Computed values

r2SCAN+U gives a (001)-oriented surface of SrCaCo(PO₄)₂ (P1̄) (outermost layer Co, subsurface O) an outward relaxation of surface Co atoms relative to the slab center of -0.33 Å. r2SCAN meta-GGA predicts that a (001)-oriented surface of HoMgSn (I4/mmm) (outermost layer Ho, subsurface Sn) has an outward relaxation of surface Ho atoms relative to the slab center of -0.12 Å. r2SCAN meta-GGA gives a (001)-oriented surface of Au₄Ga₃ (I4/mmm) (outermost layer Ga, subsurface Au) an outward relaxation of surface Ga atoms relative to the slab center of 0.08 Å. r2SCAN meta-GGA gives a (110)-oriented surface of CaAu (Cmcm) (outermost layer Ca, subsurface Au) an outward relaxation of surface Ca atoms relative to the slab center of -0.16 Å. r2SCAN meta-GGA gives the (100) surface of Sc4TeSe (P21/m) (ending in Sc over Sc and Se) an outward relaxation of surface Sc atoms relative to the slab center of -0.10 Å. r2SCAN+rVV10 gives a (0001)-oriented surface of ordered W₀.₅Mo₀.₅Se₂ (P3̄m1) (outermost layer Se, subsurface Mo, Se, Se and W) an outward relaxation of surface Se atoms relative to the slab center of 0.00 Å. r2SCAN meta-GGA predicts that a (001)-oriented surface of MgSe₂ (Pnnm) (outermost layer MgSe₂, subsurface MgSe₂) has an outward relaxation of surface Mg atoms relative to the slab center of -0.38 Å and an outward relaxation of surface Se atoms relative to the slab center of 0.12 Å. r2SCAN+rVV10 gives a (011̄2)-oriented surface of cesium nonachlorodithallate(III) (R3̄c) (outermost layer a half-occupied layer of Cl, subsurface Cs) an outward relaxation of surface Cl atoms relative to the slab center of 0.00 Å. r2SCAN meta-GGA gives the (011) surface of BaPd4B (Pnma) (ending in BaPd over PdB) an outward relaxation of surface Pd atoms relative to the slab center of -0.20 Å and an outward relaxation of surface Ba atoms relative to the slab center of -0.06 Å. r2SCAN meta-GGA predicts that a (001)-oriented surface of La₂AuSn₂ (C2/m) (outermost layer La, subsurface Sn) has an outward relaxation of surface La atoms relative to the slab center of -0.06 Å. r2SCAN+rVV10 gives a (100)-oriented surface of rocksalt strontium sulfide (Fm3̄m) (outermost layer SrS, subsurface SrS) an outward relaxation of surface Sr atoms relative to the slab center of -0.05 Å and an outward relaxation of surface S atoms relative to the slab center of 0.00 Å. r2SCAN meta-GGA predicts that the (010) surface of Fe2Al3Si3 (P21/c) (ending in Al over Fe4Al4Si6) has an outward relaxation of surface Al atoms relative to the slab center of -0.30 Å.